{"compound": "AgCuHgSnSe₄", "space_group": "I4̄, #82", "method": "PET-OMAD-S (machine-learned potential)", "c44 [GPa]": 22.43, "polycrystalline Poisson's ratio ν (Hill average)": 0.374, "vL (polycrystal) [km s⁻¹]": 3.392, "vt (polycrystal) [km s⁻¹]": 1.520, "Debye temperature from elastic constants [K]": 173.2}
{"compound": "TiPd₇", "space_group": "I4/mmm, #139", "method": "PET-OMAD-S (machine-learned potential)", "c44 [GPa]": 92.97, "polycrystalline Poisson's ratio ν (Hill average)": 0.345, "vL (polycrystal) [km s⁻¹]": 4.985, "vt (polycrystal) [km s⁻¹]": 2.426, "Debye temperature from elastic constants [K]": 332.7}
{"compound": "InGa₄Al₂Sb₇", "space_group": "R3m, #160", "method": "DFT-PBEsol", "c44 [GPa]": 25.00, "polycrystalline Poisson's ratio ν (Hill average)": 0.266, "empirical Vickers hardness estimate [GPa]": 4.194, "vL (polycrystal) [km s⁻¹]": 4.088, "vt (polycrystal) [km s⁻¹]": 2.308, "Debye temperature from elastic constants [K]": 247.2}
{"compound": "In₂BiS", "space_group": "R3̄m, #166", "method": "DFT-PBEsol", "c44 [GPa]": 20.55}
{"compound": "ordered Ba₀.₅Sr₀.₂₅Ca₀.₂₅", "space_group": "P4mm, #99", "method": "optB88-vdW", "c44 [GPa]": 11.34}
{"compound": "In₂B₂AsSb₃", "space_group": "P4̄m2, #115", "method": "DFT-HSE06", "c44 [GPa]": 47.08, "polycrystalline Poisson's ratio ν (Hill average)": 0.257, "empirical Vickers hardness estimate [GPa]": 6.242, "vL (polycrystal) [km s⁻¹]": 4.611, "vt (polycrystal) [km s⁻¹]": 2.637, "Debye temperature from elastic constants [K]": 301.8}
{"compound": "Y2NiCuC", "space_group": "P4/mmm", "method": "MACE-MPA-0 (machine-learned potential)", "c44 [GPa]": 29.57, "polycrystalline Poisson's ratio ν (Hill average)": 0.299, "vL (polycrystal) [km s⁻¹]": 5.071, "vt (polycrystal) [km s⁻¹]": 2.714, "Debye temperature from elastic constants [K]": 346.0}
{"compound": "Zr₃Cu₃SiGe₂", "space_group": "P6̄2m, #189", "method": "PET-OMat-S (machine-learned potential)", "c44 [GPa]": 101.9, "polycrystalline Poisson's ratio ν (Hill average)": 0.301, "vL (polycrystal) [km s⁻¹]": 5.319, "vt (polycrystal) [km s⁻¹]": 2.838, "Debye temperature from elastic constants [K]": 373.0}
{"compound": "ordered Ga₀.₆₂₅Al₀.₃₇₅P", "space_group": "P3m1, #156", "method": "GFN1-xTB (tight binding)", "c44 [GPa]": 30.07, "polycrystalline Poisson's ratio ν (Hill average)": 0.270, "empirical Vickers hardness estimate [GPa]": 5.642, "vL (polycrystal) [km s⁻¹]": 6.107, "vt (polycrystal) [km s⁻¹]": 3.426, "Debye temperature from elastic constants [K]": 404.6}
{"compound": "Ru₄Ni₂AlIn₅", "space_group": "I4/mmm, #139", "method": "MACE-MPA-0 (machine-learned potential)", "c44 [GPa]": 74.68, "polycrystalline Poisson's ratio ν (Hill average)": 0.307, "vL (polycrystal) [km s⁻¹]": 4.834, "vt (polycrystal) [km s⁻¹]": 2.549, "Debye temperature from elastic constants [K]": 337.0}
{"compound": "MgV2Ga4", "space_group": "I4/mmm", "method": "PET-OMAD-S (machine-learned potential)", "c44 [GPa]": 66.47, "polycrystalline Poisson's ratio ν (Hill average)": 0.280}
{"compound": "In4PBiSb2", "space_group": "R3m", "method": "PET-MAD-S 1.6 (machine-learned potential)", "c44 [GPa]": 19.03, "polycrystalline Poisson's ratio ν (Hill average)": 0.296, "vL (polycrystal) [km s⁻¹]": 3.511, "vt (polycrystal) [km s⁻¹]": 1.889, "Debye temperature from elastic constants [K]": 195.2}
{"compound": "Hg₃ZnSe₂Te₂", "space_group": "R3m, #160", "method": "PET-MAD-S 1.6 (machine-learned potential)", "c44 [GPa]": 13.45, "polycrystalline Poisson's ratio ν (Hill average)": 0.352, "vL (polycrystal) [km s⁻¹]": 2.941, "vt (polycrystal) [km s⁻¹]": 1.407, "Debye temperature from elastic constants [K]": 150.3}
{"compound": "MoAl₄", "space_group": "I4/m, #87", "method": "MACE-MPA-0 (machine-learned potential)", "remark": "doubtful: the cell is unstable against strain in DFT", "c44 [GPa]": 112.0, "polycrystalline Poisson's ratio ν (Hill average)": 0.263, "vL (polycrystal) [km s⁻¹]": 7.598, "vt (polycrystal) [km s⁻¹]": 4.310, "Debye temperature from elastic constants [K]": 581.2}
{"compound": "Sc₂GaP", "space_group": "R3̄m, #166", "method": "PET-MAD-S 1.6 (machine-learned potential)", "c44 [GPa]": 51.26, "polycrystalline Poisson's ratio ν (Hill average)": 0.261, "vL (polycrystal) [km s⁻¹]": 5.531, "vt (polycrystal) [km s⁻¹]": 3.146, "Debye temperature from elastic constants [K]": 381.1}
{"compound": "Al₂Ga₂Sb₃As", "space_group": "P3m1, #156", "method": "SevenNet-0 (machine-learned potential)", "c44 [GPa]": 17.04, "polycrystalline Poisson's ratio ν (Hill average)": 0.326, "empirical Vickers hardness estimate [GPa]": 2.835, "vL (polycrystal) [km s⁻¹]": 3.961, "vt (polycrystal) [km s⁻¹]": 2.012, "Debye temperature from elastic constants [K]": 220.2}
{"compound": "In₃Ga₃Al₂Sb₈", "space_group": "R3m, #160", "method": "PET-OMAD-S (machine-learned potential)", "c44 [GPa]": 20.73, "polycrystalline Poisson's ratio ν (Hill average)": 0.278, "empirical Vickers hardness estimate [GPa]": 3.538, "vL (polycrystal) [km s⁻¹]": 3.789, "vt (polycrystal) [km s⁻¹]": 2.100, "Debye temperature from elastic constants [K]": 222.0}
{"compound": "ordered ZnS₀.₈Te₀.₂", "space_group": "R3m, #160", "method": "PET-MAD-S 1.6 (machine-learned potential)", "c44 [GPa]": 27.73, "polycrystalline Poisson's ratio ν (Hill average)": 0.296, "vL (polycrystal) [km s⁻¹]": 4.913, "vt (polycrystal) [km s⁻¹]": 2.643, "Debye temperature from elastic constants [K]": 317.2}
{"compound": "MoGa2Al", "space_group": "I4/mmm", "method": "DFT-HSE06", "c44 [GPa]": 78.31}
{"compound": "MgCdZnMoO₆", "space_group": "R3, #146", "method": "SevenNet-l3i5 (machine-learned potential)", "c44 [GPa]": 45.29, "polycrystalline Poisson's ratio ν (Hill average)": 0.315, "vL (polycrystal) [km s⁻¹]": 5.880, "vt (polycrystal) [km s⁻¹]": 3.058, "Debye temperature from elastic constants [K]": 448.1}
{"compound": "InAl₃N₂As₂", "space_group": "P3m1, #156", "method": "DFT-PBEsol", "c44 [GPa]": 31.78, "polycrystalline Poisson's ratio ν (Hill average)": 0.332, "vL (polycrystal) [km s⁻¹]": 5.723, "vt (polycrystal) [km s⁻¹]": 2.869, "Debye temperature from elastic constants [K]": 370.0}
{"compound": "YHfN₂", "space_group": "R3̄m, #166", "method": "PET-OMAD-S (machine-learned potential)", "c44 [GPa]": 171.0, "polycrystalline Poisson's ratio ν (Hill average)": 0.202, "vL (polycrystal) [km s⁻¹]": 6.413, "vt (polycrystal) [km s⁻¹]": 3.918, "Debye temperature from elastic constants [K]": 554.0}
{"compound": "NiAu2Sn2", "space_group": "P-6m2", "method": "PET-OMat-S (machine-learned potential)", "c44 [GPa]": 14.89, "polycrystalline Poisson's ratio ν (Hill average)": 0.403, "vL (polycrystal) [km s⁻¹]": 3.167, "vt (polycrystal) [km s⁻¹]": 1.278, "Debye temperature from elastic constants [K]": 159.3}
{"compound": "NbCoSi", "space_group": "F-43m", "method": "DFT-PBEsol", "c44 [GPa]": 113.4, "polycrystalline Poisson's ratio ν (Hill average)": 0.270, "vL (polycrystal) [km s⁻¹]": 7.234, "vt (polycrystal) [km s⁻¹]": 4.062, "Debye temperature from elastic constants [K]": 553.1}
{"compound": "ZrPdCu", "space_group": "I4mm, #107", "method": "PET-MAD-S 1.6 (machine-learned potential)", "c44 [GPa]": 41.27, "polycrystalline Poisson's ratio ν (Hill average)": 0.360}
{"compound": "TaHfWMo", "space_group": "P4mm, #99", "method": "PET-OMat-S (machine-learned potential)", "c44 [GPa]": 37.38, "polycrystalline Poisson's ratio ν (Hill average)": 0.391, "vL (polycrystal) [km s⁻¹]": 4.035, "vt (polycrystal) [km s⁻¹]": 1.709, "Debye temperature from elastic constants [K]": 220.7}
{"compound": "Ta₂ZrV₂N₅", "space_group": "P3m1, #156", "method": "PET-OMAD-S (machine-learned potential)", "c44 [GPa]": 171.1, "polycrystalline Poisson's ratio ν (Hill average)": 0.225, "vL (polycrystal) [km s⁻¹]": 7.333, "vt (polycrystal) [km s⁻¹]": 4.366, "Debye temperature from elastic constants [K]": 667.0}
{"compound": "YSc₃Ag₄", "space_group": "P4/mmm, #123", "method": "SevenNet-0 (machine-learned potential)", "c44 [GPa]": 18.72, "polycrystalline Poisson's ratio ν (Hill average)": 0.412, "vL (polycrystal) [km s⁻¹]": 3.686, "vt (polycrystal) [km s⁻¹]": 1.428, "Debye temperature from elastic constants [K]": 173.6}
{"compound": "ordered CdSe₀.₁₂₅Te₀.₈₇₅", "space_group": "P4̄2m, #111", "method": "PET-MAD-S 1.6 (machine-learned potential)", "c44 [GPa]": 18.19, "polycrystalline Poisson's ratio ν (Hill average)": 0.355, "vL (polycrystal) [km s⁻¹]": 3.128, "vt (polycrystal) [km s⁻¹]": 1.484, "Debye temperature from elastic constants [K]": 152.8}
{"compound": "Rb₂CrH₅", "space_group": "P4/mmm, #123", "method": "PET-OMat-S (machine-learned potential)", "remark": "not the ground state", "c44 [GPa]": 11.33, "polycrystalline Poisson's ratio ν (Hill average)": 0.240, "vL (polycrystal) [km s⁻¹]": 3.669, "vt (polycrystal) [km s⁻¹]": 2.146, "Debye temperature from elastic constants [K]": 268.3}
{"compound": "Ti₂Ru₄RhAl₃", "space_group": "P4mm, #99", "method": "PET-OMat-S (machine-learned potential)", "c44 [GPa]": 88.50, "polycrystalline Poisson's ratio ν (Hill average)": 0.283, "vL (polycrystal) [km s⁻¹]": 6.380, "vt (polycrystal) [km s⁻¹]": 3.507, "Debye temperature from elastic constants [K]": 482.6}
{"compound": "InAsO₄ (indium arsenate)", "space_group": "I4₁/a, #88", "method": "MACE-MPA-0 (machine-learned potential)", "c44 [GPa]": 31.88, "polycrystalline Poisson's ratio ν (Hill average)": 0.352, "vL (polycrystal) [km s⁻¹]": 5.742, "vt (polycrystal) [km s⁻¹]": 2.745, "Debye temperature from elastic constants [K]": 408.9}